Formula; Space group; Case; Theory; Remark; Result
ordered Sn₀.₂₅Si₀.₂₅Ge₀.₅; Pmm2, orthorhombic; V_Ge[0] (site 3 of 6), periodic cell with 32 atoms; DFT-r2SCAN; -; "average displacement of first-nearest-neighbor atoms away from the defect site -0.131 angstrom; largest host-atom relaxation distance 0.433 angstrom"
Pb₇S₄Se₃; P1, triclinic; V_S[0] (site 4 of 4), periodic cell with 28 atoms; DFT-PBEsol; doubtful: the cell, or its vacuum, may be too small for this result; average displacement of first-nearest-neighbor atoms away from the defect site -0.012 angstrom